Simulation summary

r2SCAN run on Mg6PtAu2 in Immm finished: Im ε_inter at ħω = 0.5 eV = 19, Im ε_inter at ħω = 0.75 eV = 15, Im ε_inter at ħω = 1 eV = 21, Im ε_inter at ħω = 1.25 eV = 49, Im ε_inter at ħω = 1.5 eV = 26, Im ε_inter at ħω = 2 eV = 11
r2SCAN run on BaAg3Si in I4mm finished: distance between the nearest silver and silicon atoms = 2.56 Å, distance between the nearest barium and silver atoms = 3.40 Å
r2SCAN run on Y2TaPt4Ga3 in P-4m2 finished: EFG tensor eigenvalue Vzz for Y = -3.54 ×10²¹ V/m², yttrium electric field gradient (EFG) asymmetry parameter = 0.67
r2SCAN+rVV10 run on Fr2LiYI6 in Fm-3m finished: calculated band gap = 3.40 eV
r2SCAN run on Sc3RhGa2AlGe2 in Amm2 finished: unscreened Drude plasma energy = 2.77 eV, lowest bare plasma energy over all polarisations = 2.69 eV, lowest-energy plasmon = 16.10 eV, αs (opaque sample) = 51 %, fraction of daylight transmitted by a 10-nm-thick film = 22 %, hyperbolic spectral bandwidth Δ(ħω) = 0.00 eV
r2SCAN+U shifted to the HSE06 gap run on ZnNi2F6 in P42/mnm finished: direct absorption onset at α = 1 μm⁻¹ = 6.40 eV, calculated absorption onset energy minus bandgap = 0.38 eV, direct absorption onset at α = 10 μm⁻¹ = 6.62 eV, direct optical absorption coefficient α at λ = 589 nm = 0.00 per μm, η_max of an ideal 0.5 μm thick solar cell (direct transitions only) = 0.0 %
r2SCAN+U shifted to the HSE06 gap run on KNa2BaFeTi3Si4O18 in P1 finished: direct absorption onset at α = 1 μm⁻¹ = 4.01 eV, calculated absorption onset energy minus bandgap = 0.03 eV, direct absorption onset at α = 10 μm⁻¹ = 4.48 eV, direct optical absorption coefficient α at λ = 589 nm = 0.00 per μm, η_max of an ideal 0.5 μm thick solar cell (direct transitions only) = 0.0 %
r2SCAN+rVV10 run on Al2Se2S in C2/m finished: calculated band gap = 2.36 eV
r2SCAN run on ScPd2Cu3 in C2/c finished: ΔHf = -0.39 eV per atom
HSE06 run on K4NaPa3S8 in R-3m finished: calculated band gap in one spin channel = 3.53 eV
HSE06 run on Na4MgCdPb2 in P-6m2 finished: calculated band gap = 0.00 eV
r2SCAN+rVV10 run on C6H9FO4 in P2_12_12_1 finished: ΔHf = -0.59 eV per atom